Simulation summary

Crystal & System & Functional & Remark & Result \\
\hline
a-HfO$_2$ (6.7 OH/nm²) & reaction [CH3S]* + HfCl4 → Cl* + [CH3S]HfCl3 at a full inhibitor layer of methanethiol (bound by MeSH + OH* → CH3S* + H2O; 3.3 per nm²), less one molecule per cell,, supercell area of 1.19 nm² & r2SCAN+rVV10 & not checked against measurements; in the adsorbed product the ligand only bridges to the surface; one patch of a glass that a learned potential made & reaction energy to the adsorbed products, relative to the separated reactants -1.50 eV \\
pristine (100) surface of TiN & reaction [C4H10Si]H* + MoCl5 → [C4H10Si]MoCl4* + HCl at a full inhibitor layer of butylsilane (bound by SiH3(nBu) → SiC4H11* + ½ H2; 5.6 per nm²), less one molecule per cell,, supercell area of 1.78 nm² & rev-vdW-DF2//r2SCAN+rVV10 & not checked against measurements; other bonds change too & ΔE$_r$ for non-interacting reactants going to non-interacting products 0.63 eV \\
a-SiO$_2$ (4.1 OH/nm²) & reaction [C7H5O2]* + MoO2Cl2 → Cl* + [C7H5O2]MoO2Cl at a full inhibitor layer of benzoic acid (bound by PhCOOH + OH* → C7H5O2* + H2O; 3.4 per nm²), supercell area of 1.45 nm² & HSE06-D3(BJ)//r2SCAN+rVV10 & not checked against measurements; one patch of a glass that a learned potential made; the by-product is still bonded; the slab has a lower form & relative energy of the intermediate still holding the byproduct (separated reactants = 0) 0.57 eV \\
bare Cu(111) & reaction Mo(PhEt)2 → C16H19Mo* + H* (by C-H scission; Mo(PhEt)2 = bis(ethylbenzene)molybdenum), 1.48 nm² cell & rev-vdW-DF2//r2SCAN+rVV10 & not checked against measurements; a structure isn't fully relaxed & reaction energy to the adsorbed products, relative to the separated reactants -1.12 eV \\